Relaxed structures from a DFT study of Sc on Mg's site next to a vacancy of Mg in MgO (Fm-3m)

They can include metastable forms and reference structures, such as a clean host or a free molecule. Learned potentials proposed many of the starting structures, and made any amorphous part.

A periodic cell (Mg78O80Sc, charge +1, net moment 2 μB), relaxed in HSE06:
159
Lattice="4.2019 8.4039 -8.4039 8.4039 8.4039 4.2019 8.4039 -8.4039 4.2019" pbc="T T T"
O 8.405 4.199 -6.3
Mg 4.194 6.286 -6.307
O 6.305 6.273 -6.305
Mg 6.304 8.272 -6.309
O 8.376 8.42 -6.301
O 8.401 2.101 -4.199
Mg 10.497 2.1 -4.2
O 12.615 2.102 -4.192
Mg 4.206 4.196 -4.208
O 6.303 4.199 -4.201
Mg 8.398 4.197 -4.2
O 10.497 4.202 -4.204
Mg 12.615 4.164 -4.156
O 4.203 6.305 -4.209
Mg 6.305 6.282 -4.195
O 8.396 6.306 -4.204
Mg 10.493 6.297 -4.191
O 12.613 6.293 -4.191
O 6.302 8.412 -4.227
Mg 8.408 8.405 -4.204
O 10.502 8.402 -4.205
Mg 12.588 8.424 -4.194
O 8.389 10.511 -4.209
Mg 10.512 10.506 -4.201
O 10.523 12.606 -4.191
Mg 6.299 0.004 -2.103
O 8.396 -0.009 -2.101
Mg 10.498 0.002 -2.104
O 12.635 0.018 -2.099
O 2.101 2.09 -2.12
Mg 4.205 2.103 -2.107
O 6.299 2.099 -2.094
Mg 8.395 2.096 -2.1
O 10.486 2.088 -2.098
Mg 12.564 2.146 -2.098
O 14.707 2.1 -2.092
O 4.209 4.204 -2.112
Mg 6.298 4.197 -2.094
O 8.393 4.203 -2.1
Mg 10.465 4.203 -2.102
O 12.5 4.19 -2.088
O 6.299 6.308 -2.1
Mg 8.399 6.306 -2.099
O 10.494 6.309 -2.101
Mg 12.612 6.261 -2.063
Mg 16.8 6.262 -2.062
O 14.707 6.433 -2.097
Mg 6.304 8.397 -2.093
O 8.393 8.41 -2.107
Mg 10.505 8.4 -2.101
O 12.596 8.413 -2.104
Mg 14.707 8.454 -2.08
Mg 8.408 10.507 -2.105
O 10.497 10.508 -2.106
Mg 12.601 10.507 -2.1
O 14.709 10.511 -2.106
Mg 16.814 10.507 -2.093
Mg 10.506 12.604 -2.107
O 12.608 12.603 -2.102
Mg 14.707 12.595 -2.099
Mg 6.297 -2.089 0.013
O 8.4 -2.105 -0.005
Mg 10.503 -2.097 -0.016
O 2.103 0.019 0.027
Mg 4.198 0.008 0
O 6.297 -0.005 0.001
Mg 8.401 -0.001 -0.004
O 10.508 -0.002 -0.004
Mg 12.602 0.002 -0.006
Mg 2.101 2.142 -0.039
O 4.193 2.1 0.009
Mg 6.309 2.1 -0.001
O 8.402 2.095 0.002
Mg 10.493 2.101 -0.003
O 12.619 2.106 -0.006
Mg 14.706 2.069 0.03
Mg 4.194 4.164 0.043
O 6.307 4.201 -0.001
Mg 8.401 4.201 0.001
O 10.487 4.201 0.011
Mg 12.564 4.2 -0.047
O 14.706 4.193 -0.001
Mg 16.847 4.2 -0.045
Mg 6.313 6.296 0.01
O 8.401 6.307 0.002
Mg 10.496 6.306 -0.002
O 12.612 6.296 -0.001
Mg 14.705 6.344 -0.041
O 16.799 6.295 0
Mg 18.918 6.307 -0.001
Mg 8.404 8.405 0.001
O 10.502 8.401 -0.004
Mg 12.6 8.41 -0.005
O 14.704 8.421 0.013
Mg 16.81 8.409 -0.001
O 18.913 8.403 0.007
Mg 10.503 10.496 -0.01
O 12.603 10.506 -0.004
Mg 14.706 10.511 0.009
Mg 6.308 -4.206 2.117
O 8.397 -4.199 2.096
Mg 10.507 -4.223 2.052
Mg 4.212 -2.118 2.104
O 6.3 -2.094 2.109
Mg 8.386 -2.108 2.083
O 10.507 -2.092 2.104
Mg 12.623 -2.109 2.078
Mg 6.305 0.003 2.103
O 8.408 -0.011 2.105
Mg 10.507 0.011 2.086
O 12.613 -0.001 2.1
Mg 4.242 2.145 2.103
O 6.32 2.088 2.104
Mg 8.408 2.097 2.099
O 10.511 2.1 2.098
Mg 12.602 2.105 2.097
O 14.705 2.126 2.091
O 4.305 4.19 2.114
Mg 6.341 4.203 2.102
O 8.411 4.203 2.105
Mg 10.502 4.202 2.094
O 12.633 4.201 2.081
O 16.777 4.202 2.081
O 6.311 6.309 2.105
Mg 8.408 6.309 2.103
O 10.51 6.306 2.103
Mg 12.607 6.304 2.091
O 14.703 6.276 2.083
Mg 16.803 6.302 2.089
O 18.909 6.305 2.097
O 8.408 8.408 2.105
Mg 10.506 8.407 2.095
O 12.604 8.402 2.103
Mg 14.705 4.209 2.231
O 10.506 -4.206 4.073
Mg 8.407 -8.395 4.204
O 12.6 -2.11 4.212
O 10.509 -0.007 4.19
Mg 12.625 0.021 4.211
O 14.705 0.001 4.199
O 8.411 2.099 4.201
Mg 10.507 2.11 4.197
O 12.61 2.105 4.198
Mg 14.71 2.093 4.223
O 16.802 2.105 4.196
Mg 8.41 4.201 4.203
O 10.513 4.199 4.194
Mg 12.598 4.201 4.218
O 14.703 4.204 4.23
Mg 16.811 4.201 4.212
O 18.903 4.206 4.187
O 8.414 6.307 4.207
Mg 10.507 6.288 4.189
O 12.606 6.302 4.204
Sc 10.506 -2.179 4.281
O 12.616 0.009 6.303
Mg 14.706 -0.004 6.311
O 14.711 2.098 6.309
Mg 16.805 2.102 6.302

A periodic cell (Mg78O80Sc, net moment 1 μB), relaxed in HSE06:
159
Lattice="4.2019 8.4039 -8.4039 8.4039 8.4039 4.2019 8.4039 -8.4039 4.2019" pbc="T T T"
Mg 4.191 6.289 -6.305
O 6.302 6.277 -6.301
Mg 6.302 8.281 -6.298
O 8.375 8.425 -6.301
Mg 12.607 0.01 -4.198
O 8.399 2.099 -4.202
Mg 10.494 2.099 -4.202
O 12.612 2.101 -4.197
Mg 4.206 4.196 -4.208
O 6.304 4.2 -4.202
Mg 8.4 4.197 -4.204
O 10.487 4.202 -4.217
Mg 12.606 4.165 -4.152
O 4.206 6.308 -4.208
Mg 6.306 6.289 -4.194
O 8.394 6.308 -4.207
Mg 10.49 6.298 -4.194
O 12.61 6.295 -4.198
O 6.301 8.421 -4.226
Mg 8.399 8.419 -4.203
O 10.501 8.402 -4.207
Mg 12.587 8.424 -4.194
O 8.398 10.505 -4.208
Mg 10.502 10.517 -4.199
O 10.522 12.606 -4.189
Mg 12.608 12.605 -4.199
O 12.615 14.713 -4.194
O 8.4 -0.006 -2.1
Mg 10.498 0.003 -2.104
O 12.633 0.02 -2.1
O 2.102 2.09 -2.119
Mg 4.207 2.101 -2.107
O 6.301 2.098 -2.096
Mg 8.397 2.093 -2.101
O 10.482 2.085 -2.103
O 14.707 2.1 -2.103
Mg 12.562 2.16 -2.097
O 4.213 4.204 -2.112
Mg 6.302 4.197 -2.095
O 8.396 4.203 -2.105
Mg 10.474 4.205 -2.098
O 12.474 4.192 -2.109
Mg 12.612 6.246 -2.064
Mg 16.801 6.246 -2.062
O 6.301 6.31 -2.102
Mg 8.401 6.309 -2.099
O 10.489 6.313 -2.105
O 14.706 6.433 -2.109
O 8.398 8.408 -2.105
Mg 10.505 8.399 -2.1
O 12.595 8.41 -2.106
Mg 14.706 8.442 -2.07
Mg 8.403 10.514 -2.1
O 10.502 10.502 -2.103
Mg 12.599 10.505 -2.099
O 14.706 10.508 -2.103
Mg 16.813 10.504 -2.097
Mg 10.493 12.604 -2.112
O 12.607 12.603 -2.098
Mg 14.707 12.595 -2.101
Mg 12.663 4.198 -0.057
Mg 16.747 4.198 -0.056
Mg 6.297 -2.096 -0.003
O 8.406 -2.098 0.002
Mg 10.504 -2.096 -0.016
O 2.101 0.024 0.032
Mg 4.2 0.01 0.002
O 6.298 0.002 0.007
Mg 8.402 0 -0.004
O 10.51 0 -0.003
Mg 12.61 0.015 -0.005
Mg 2.101 2.146 -0.04
O 4.195 2.101 0.005
Mg 6.312 2.101 0
O 8.405 2.096 0.002
Mg 10.504 2.112 -0.002
O 12.61 2.1 -0.005
Mg 14.706 2.161 0.044
O 6.319 4.202 -0.012
Mg 8.407 4.202 0.001
O 10.49 4.202 0.01
Mg 14.705 6.237 -0.04
Mg 6.316 6.296 0.011
O 8.405 6.306 0.001
Mg 10.506 6.295 -0.001
O 12.606 6.299 -0.001
O 16.805 6.299 0
Mg 18.908 6.295 0
Mg 8.406 8.404 0.001
O 10.505 8.399 -0.002
Mg 12.611 8.395 -0.004
O 14.704 8.412 0.011
Mg 16.799 8.395 -0.001
O 18.912 8.403 0.006
Mg 10.505 10.495 -0.01
O 12.606 10.504 -0.002
Mg 14.706 10.503 0.009
O 10.509 12.61 -0.007
Mg 4.202 4.166 0.051
O 14.705 4.188 0.126
Mg 6.305 -4.206 2.104
O 8.395 -4.199 2.092
Mg 10.506 -4.221 2.05
Mg 4.211 -2.115 2.101
O 6.298 -2.093 2.105
Mg 8.385 -2.108 2.079
O 10.508 -2.092 2.102
Mg 12.625 -2.107 2.079
Mg 6.304 0.006 2.102
O 8.409 -0.01 2.106
Mg 10.508 0.012 2.086
O 12.608 -0.005 2.103
Mg 14.708 0.006 2.105
O 6.326 2.085 2.103
Mg 8.409 2.099 2.101
O 10.506 2.096 2.102
Mg 12.606 2.113 2.102
O 14.704 2.085 2.125
Mg 4.244 2.162 2.106
O 4.334 4.193 2.094
Mg 6.334 4.206 2.109
O 8.413 4.203 2.106
Mg 10.514 4.203 2.091
O 12.592 4.201 2.119
Mg 14.704 4.208 2.125
O 16.817 4.202 2.117
O 6.319 6.314 2.104
Mg 8.409 6.309 2.105
O 10.506 6.312 2.108
Mg 12.612 6.295 2.095
O 14.703 6.312 2.116
Mg 16.797 6.293 2.093
O 18.914 6.311 2.1
O 8.41 8.408 2.107
Mg 10.508 8.405 2.095
O 12.6 8.405 2.106
Mg 14.703 8.393 2.095
O 10.505 -4.206 4.067
O 12.602 -2.109 4.207
O 10.507 -0.007 4.189
Mg 12.626 0.02 4.212
O 14.707 -0.007 4.206
O 8.41 2.098 4.203
Mg 10.506 2.11 4.199
O 12.603 2.098 4.207
Mg 14.71 2.1 4.207
O 16.808 2.098 4.204
O 10.502 4.2 4.204
Mg 12.603 4.201 4.203
O 14.702 4.204 4.211
Mg 16.804 4.201 4.197
Mg 10.507 6.289 4.191
O 12.599 6.309 4.212
Sc 10.505 -2.18 4.282
O 12.615 0.006 6.303
Mg 14.705 -0.006 6.31
O 14.709 2.098 6.305
Mg 16.804 2.103 6.298
O 12.603 4.199 6.301

A periodic cell (Mg78O80Sc, charge -1), relaxed in HSE06:
159
Lattice="4.2019 8.4039 -8.4039 8.4039 8.4039 4.2019 8.4039 -8.4039 4.2019" pbc="T T T"
Mg 4.21 8.41 -8.393
Mg 4.198 6.304 -6.306
O 6.302 6.293 -6.302
Mg 6.302 8.388 -6.302
Mg 8.336 10.569 -6.299
O 8.399 2.101 -4.203
Mg 10.506 2.099 -4.191
O 2.104 4.204 -4.206
Mg 4.205 4.199 -4.206
O 6.304 4.202 -4.203
Mg 8.401 4.201 -4.203
O 10.487 4.203 -4.219
O 4.199 6.3 -4.202
Mg 6.306 6.305 -4.202
O 8.399 6.301 -4.202
Mg 10.489 6.298 -4.195
O 12.61 6.301 -4.199
O 6.301 8.385 -4.188
Mg 8.391 8.416 -4.212
O 10.505 8.402 -4.202
Mg 12.584 8.427 -4.195
O 8.402 10.506 -4.203
Mg 10.489 10.518 -4.212
O 10.522 12.607 -4.188
Mg 12.606 12.608 -4.2
Mg 12.611 4.164 -4.144
O 8.402 -0.004 -2.101
Mg 10.512 0.008 -2.104
O 12.592 -0.018 -2.101
O 14.706 1.964 -2.106
O 2.102 2.091 -2.114
Mg 4.196 2.101 -2.095
O 6.302 2.1 -2.097
Mg 8.401 2.094 -2.099
O 10.486 2.088 -2.103
Mg 12.672 2.165 -2.098
O 4.213 4.205 -2.11
Mg 6.3 4.199 -2.093
O 8.397 4.202 -2.104
Mg 10.482 4.197 -2.097
O 12.464 4.21 -2.11
Mg 12.609 6.246 -2.064
Mg 16.803 6.246 -2.063
O 6.301 6.303 -2.095
Mg 8.4 6.31 -2.101
O 10.486 6.319 -2.104
O 14.706 6.442 -2.11
O 8.402 8.408 -2.101
Mg 10.502 8.403 -2.102
O 12.595 8.415 -2.104
Mg 14.706 8.446 -2.071
Mg 8.391 10.515 -2.113
O 10.501 10.504 -2.103
Mg 12.596 10.509 -2.101
O 14.706 10.512 -2.103
Mg 16.815 10.508 -2.096
Mg 10.491 12.605 -2.113
O 12.607 12.605 -2.097
Mg 14.706 12.608 -2.101
Mg 14.706 2.17 -0.069
Mg 12.671 4.199 -0.065
Mg 16.739 4.199 -0.064
Mg 6.297 -2.095 -0.003
O 8.407 -2.098 0.003
Mg 10.505 -2.096 -0.016
O 2.101 -0.017 -0.014
Mg 4.193 0.005 0.009
O 6.304 0.002 0.002
Mg 8.402 0.002 -0.004
O 10.505 -0.001 0.002
Mg 12.618 0.013 -0.014
O 4.202 2.101 -0.001
Mg 6.301 2.1 0.011
O 8.405 2.096 0.001
Mg 10.515 2.113 -0.014
O 12.605 2.101 -0.001
O 6.321 4.203 -0.013
Mg 8.406 4.2 0.001
O 10.487 4.203 0.011
Mg 14.705 6.237 -0.038
Mg 6.316 6.297 0.009
O 8.404 6.307 0
Mg 10.506 6.295 -0.001
O 12.606 6.306 0
O 16.806 6.305 0
Mg 18.908 6.295 0
Mg 8.405 8.406 0
O 10.505 8.401 -0.001
Mg 12.609 8.398 -0.001
O 14.705 8.417 0.01
Mg 16.802 8.398 -0.001
O 18.908 8.403 0
Mg 10.503 10.495 -0.007
O 12.605 10.506 -0.002
Mg 14.705 10.507 0.011
Mg 2.101 2.138 0.066
Mg 4.197 4.164 0.059
O 14.705 4.207 0.136
Mg 6.307 -4.205 2.105
O 8.396 -4.199 2.091
Mg 10.506 -4.231 2.06
Mg 4.204 -2.099 2.1
O 6.307 -2.101 2.105
Mg 8.385 -2.107 2.08
O 10.506 -2.088 2.103
Mg 12.625 -2.106 2.079
O 4.215 -0.018 2.102
Mg 6.29 0.011 2.102
O 8.408 -0.008 2.107
Mg 10.509 0.016 2.083
O 12.603 -0.004 2.106
Mg 14.708 0.013 2.09
O 6.322 2.088 2.102
Mg 8.405 2.1 2.098
O 10.506 2.098 2.101
Mg 12.619 2.115 2.088
O 14.704 2.089 2.121
O 4.343 4.21 2.093
Mg 6.325 4.197 2.108
O 8.411 4.202 2.104
Mg 10.515 4.204 2.088
O 12.591 4.202 2.119
Mg 14.705 4.201 2.116
O 16.819 4.203 2.119
O 6.321 6.318 2.101
Mg 8.409 6.309 2.104
O 10.505 6.304 2.098
Mg 12.612 6.295 2.095
O 14.705 6.317 2.119
Mg 16.798 6.294 2.092
O 18.905 6.303 2.101
O 8.405 8.407 2.101
Mg 10.508 8.409 2.108
O 12.606 8.404 2.101
Mg 14.703 8.396 2.097
O 10.505 -4.193 4.064
O 8.404 -6.303 4.2
O 12.601 -2.103 4.206
O 10.505 -0.001 4.19
Mg 12.626 0.023 4.208
O 14.706 -0.005 4.204
O 8.409 2.101 4.203
Mg 10.507 2.114 4.196
O 12.603 2.101 4.206
Mg 14.712 2.101 4.203
O 16.809 2.099 4.204
O 10.502 4.202 4.204
Mg 12.604 4.204 4.201
O 14.704 4.203 4.21
Mg 16.805 4.199 4.197
O 8.407 6.301 4.202
Mg 10.506 6.304 4.197
O 12.605 6.301 4.205
Sc 10.505 -2.18 4.282
O 12.615 0.011 6.3
Mg 14.708 -0.003 6.31
O 14.709 2.1 6.304
Mg 16.815 2.102 6.309
O 12.603 4.201 6.301

A periodic cell (Mg78O80Sc, charge +1, net moment 2 μB), relaxed in DD-r2SCAN (33.3% exact exchange):
159
Lattice="4.1658 8.3316 -8.3316 8.3316 8.3316 4.1658 8.3316 -8.3316 4.1658" pbc="T T T"
Mg 4.157 6.233 -6.253
O 6.25 6.216 -6.251
Mg 6.249 8.187 -6.259
O 8.331 4.164 -6.247
O 8.3 8.353 -6.248
O 8.328 2.083 -4.164
Mg 10.405 2.083 -4.166
O 12.506 2.083 -4.156
Mg 4.17 4.161 -4.171
O 6.248 4.164 -4.165
Mg 8.326 4.162 -4.165
O 10.403 4.166 -4.171
Mg 6.251 6.228 -4.158
Mg 10.402 6.244 -4.155
O 12.499 6.24 -4.156
O 4.168 6.253 -4.174
O 8.323 6.254 -4.17
O 6.247 8.343 -4.196
Mg 8.337 8.334 -4.17
O 10.41 8.332 -4.169
Mg 12.479 8.352 -4.158
O 8.314 10.423 -4.175
Mg 10.425 10.416 -4.164
O 10.437 12.498 -4.153
Mg 12.503 4.128 -4.113
Mg 6.245 0.005 -2.083
O 8.324 -0.008 -2.083
Mg 10.408 0.002 -2.086
O 12.53 0.022 -2.081
O 2.083 2.072 -2.105
Mg 4.171 2.086 -2.09
O 6.245 2.082 -2.077
Mg 8.323 2.08 -2.083
O 10.392 2.07 -2.081
Mg 12.44 2.134 -2.082
O 14.58 2.102 -2.076
O 4.172 4.168 -2.093
Mg 6.245 4.163 -2.075
O 8.321 4.168 -2.084
Mg 10.377 4.171 -2.087
O 12.385 4.155 -2.07
O 6.245 6.256 -2.084
Mg 8.327 6.253 -2.081
O 10.4 6.259 -2.083
O 14.58 6.375 -2.068
Mg 6.25 8.325 -2.075
O 8.319 8.342 -2.091
Mg 10.414 8.328 -2.083
O 12.488 8.34 -2.086
Mg 14.58 8.382 -2.061
Mg 8.336 10.419 -2.087
O 10.406 10.419 -2.089
Mg 12.493 10.418 -2.082
O 14.582 10.421 -2.087
Mg 16.669 10.417 -2.076
Mg 10.416 12.497 -2.089
O 12.5 12.495 -2.083
Mg 14.581 12.487 -2.081
Mg 12.5 6.202 -2.044
Mg 16.66 6.202 -2.043
Mg 2.084 2.12 -0.055
Mg 12.439 4.167 -0.051
Mg 16.719 4.167 -0.051
Mg 6.243 -2.068 0.013
O 8.328 -2.086 -0.005
Mg 10.413 -2.078 -0.015
O 2.085 0.021 0.028
Mg 4.163 0.009 0
O 6.244 -0.004 0.001
Mg 8.329 -0.001 -0.004
O 10.419 0 -0.004
Mg 12.493 0.003 -0.008
Mg 14.58 2.041 0.042
O 4.158 2.081 0.008
Mg 6.257 2.083 -0.002
O 8.33 2.077 0.002
Mg 10.4 2.083 -0.003
O 12.513 2.09 -0.007
O 6.257 4.166 -0.005
Mg 8.328 4.167 0
O 10.393 4.166 0.012
O 14.579 4.16 -0.019
Mg 6.26 6.243 0.01
O 12.503 6.243 0.001
O 16.655 6.242 0.002
O 8.329 6.255 0.001
Mg 10.403 6.254 -0.002
Mg 14.579 6.306 -0.036
Mg 18.758 6.255 -0.002
Mg 8.332 8.334 0
O 10.411 8.331 -0.004
Mg 12.49 8.339 -0.005
Mg 16.667 8.338 -0.001
O 18.75 8.332 0.007
O 14.578 8.352 0.014
Mg 10.413 10.407 -0.011
O 12.495 10.417 -0.004
Mg 14.579 10.422 0.008
Mg 4.162 4.128 0.05
Mg 10.417 -4.186 2.035
Mg 6.253 -4.168 2.1
O 8.326 -4.163 2.079
Mg 4.176 -2.099 2.086
O 6.245 -2.074 2.09
Mg 8.313 -2.089 2.065
O 10.417 -2.074 2.085
Mg 12.517 -2.091 2.061
Mg 6.251 0.004 2.085
O 8.337 -0.01 2.087
Mg 10.417 0.012 2.068
O 12.506 0.001 2.081
Mg 4.222 2.134 2.083
O 6.27 2.069 2.086
Mg 8.336 2.081 2.081
O 10.421 2.083 2.079
Mg 12.493 2.09 2.079
O 14.578 2.115 2.071
O 4.277 4.155 2.096
Mg 6.285 4.172 2.08
O 8.339 4.168 2.087
Mg 10.411 4.168 2.077
O 12.528 4.166 2.06
O 16.629 4.167 2.059
O 14.577 6.222 2.064
Mg 16.659 6.249 2.071
O 6.261 6.259 2.087
Mg 8.335 6.256 2.085
O 10.42 6.252 2.084
Mg 12.498 6.25 2.073
O 18.747 6.251 2.08
O 8.337 8.338 2.086
Mg 10.415 8.334 2.077
O 12.496 8.331 2.084
Mg 14.578 4.177 2.226
O 10.416 -4.179 4.041
Mg 8.335 -8.321 4.168
Sc 10.416 -2.161 4.246
O 12.497 -2.09 4.175
O 10.419 -0.005 4.156
Mg 12.518 0.022 4.175
O 14.58 0.004 4.162
O 8.34 2.082 4.165
Mg 10.416 2.092 4.161
O 12.502 2.088 4.161
Mg 14.583 2.076 4.187
O 16.657 2.089 4.159
Mg 8.339 4.166 4.167
O 10.422 4.164 4.157
Mg 12.488 4.166 4.182
O 14.577 4.17 4.198
Mg 16.668 4.166 4.177
O 18.741 4.17 4.151
Mg 10.417 6.235 4.15
O 12.497 6.249 4.167
O 8.343 6.255 4.171
O 12.507 0.009 6.249
Mg 16.659 2.085 6.247
Mg 14.581 -0.004 6.256
O 14.584 2.081 6.254

A periodic cell (Mg78O80Sc, net moment 1 μB), relaxed in DD-r2SCAN (33.3% exact exchange):
159
Lattice="4.1658 8.3316 -8.3316 8.3316 8.3316 4.1658 8.3316 -8.3316 4.1658" pbc="T T T"
Mg 4.154 6.236 -6.251
O 6.248 6.221 -6.247
Mg 6.248 8.2 -6.245
O 8.3 8.356 -6.247
Mg 12.498 0.01 -4.161
O 8.326 2.081 -4.166
Mg 10.402 2.082 -4.167
O 12.503 2.082 -4.161
Mg 4.17 4.161 -4.172
O 6.249 4.164 -4.165
Mg 8.327 4.162 -4.167
O 10.396 4.166 -4.18
Mg 6.252 6.236 -4.157
Mg 10.4 6.244 -4.157
O 12.496 6.242 -4.163
O 4.17 6.255 -4.172
O 8.321 6.255 -4.171
Mg 8.327 8.347 -4.167
O 10.41 8.331 -4.17
O 6.247 8.353 -4.193
Mg 12.477 8.352 -4.157
O 8.325 10.415 -4.172
Mg 10.412 10.428 -4.162
O 10.432 12.498 -4.153
Mg 12.5 12.497 -4.163
O 12.507 14.588 -4.158
Mg 12.497 4.129 -4.116
O 8.328 -0.005 -2.081
Mg 10.408 0.003 -2.086
O 12.528 0.024 -2.082
O 2.084 2.071 -2.104
Mg 4.172 2.083 -2.09
O 6.247 2.081 -2.078
Mg 8.325 2.076 -2.083
O 10.39 2.068 -2.084
Mg 12.442 2.143 -2.079
O 14.579 2.101 -2.087
O 4.176 4.168 -2.093
Mg 6.248 4.162 -2.076
O 8.323 4.168 -2.087
Mg 10.383 4.172 -2.079
O 12.366 4.157 -2.091
O 6.247 6.257 -2.085
Mg 8.329 6.256 -2.081
O 10.397 6.26 -2.086
O 14.58 6.379 -2.084
O 8.325 8.337 -2.087
Mg 10.414 8.327 -2.082
O 12.487 8.338 -2.087
Mg 14.579 8.371 -2.05
Mg 8.332 10.425 -2.081
O 10.411 10.412 -2.084
Mg 12.491 10.415 -2.08
O 14.579 10.418 -2.084
Mg 16.667 10.414 -2.079
Mg 10.403 12.497 -2.093
O 12.498 12.496 -2.08
Mg 14.58 12.487 -2.082
Mg 12.502 6.192 -2.044
Mg 16.657 6.192 -2.042
Mg 2.083 2.124 -0.053
Mg 12.555 4.164 -0.056
Mg 16.602 4.164 -0.055
Mg 6.243 -2.077 -0.003
O 8.333 -2.08 0.002
Mg 10.414 -2.077 -0.015
O 2.083 0.026 0.033
Mg 4.164 0.01 0.002
O 6.245 0.003 0.008
Mg 8.33 0.001 -0.004
O 10.42 0.002 -0.003
Mg 12.502 0.017 -0.005
O 4.16 2.082 0.005
Mg 6.259 2.083 -0.001
O 8.333 2.079 0.002
Mg 10.412 2.096 -0.001
O 12.502 2.083 -0.005
O 6.265 4.166 -0.011
Mg 8.334 4.166 0.002
O 10.399 4.166 0.01
Mg 6.262 6.243 0.011
Mg 10.416 6.241 0
O 12.496 6.247 0.002
Mg 14.578 6.183 -0.037
O 16.662 6.246 0.002
Mg 18.745 6.242 0.001
O 8.332 6.253 0.001
Mg 8.333 8.332 0.001
O 10.414 8.328 -0.002
Mg 12.502 8.323 -0.003
O 14.577 8.341 0.012
Mg 16.654 8.323 0
O 18.749 8.332 0.006
Mg 10.415 10.405 -0.011
O 12.497 10.414 -0.002
Mg 14.579 10.414 0.009
O 10.419 12.501 -0.007
Mg 14.579 2.146 0.055
Mg 4.166 4.129 0.051
O 14.578 4.152 0.127
Mg 10.416 -4.186 2.031
Mg 6.25 -4.169 2.087
O 8.323 -4.163 2.075
Mg 4.175 -2.096 2.083
O 6.243 -2.075 2.087
Mg 8.311 -2.089 2.061
O 10.418 -2.074 2.082
Mg 12.517 -2.088 2.061
Mg 6.249 0.005 2.084
O 8.337 -0.009 2.088
Mg 10.417 0.014 2.067
O 12.5 -0.003 2.085
Mg 14.582 0.007 2.087
Mg 4.22 2.144 2.088
O 6.273 2.068 2.085
Mg 8.337 2.082 2.083
O 10.416 2.079 2.084
Mg 12.497 2.096 2.085
O 14.578 2.068 2.109
O 4.296 4.157 2.076
Mg 6.279 4.172 2.091
O 8.341 4.168 2.088
Mg 10.424 4.168 2.073
O 12.484 4.166 2.101
Mg 14.577 4.175 2.107
O 16.673 4.166 2.099
Mg 12.503 6.241 2.077
Mg 16.653 6.24 2.075
O 6.265 6.26 2.087
Mg 8.337 6.255 2.087
O 10.415 6.258 2.09
O 14.576 6.259 2.1
O 18.751 6.257 2.083
O 8.338 8.337 2.089
Mg 10.417 8.332 2.077
O 12.491 8.333 2.088
Mg 14.577 8.321 2.077
O 10.415 -4.178 4.033
Sc 10.415 -2.16 4.245
O 12.498 -2.09 4.17
O 10.416 -0.005 4.154
Mg 12.518 0.021 4.177
O 14.581 -0.006 4.17
O 8.337 2.081 4.167
Mg 10.415 2.092 4.164
O 12.494 2.081 4.171
Mg 14.583 2.083 4.172
O 16.664 2.081 4.168
O 10.412 4.164 4.168
Mg 12.495 4.166 4.167
O 14.576 4.169 4.176
Mg 16.66 4.165 4.161
Mg 10.416 6.236 4.154
O 12.49 6.256 4.176
O 12.507 0.006 6.249
Mg 16.658 2.085 6.243
O 12.495 4.164 6.248
Mg 14.579 -0.006 6.256
O 14.582 2.081 6.251
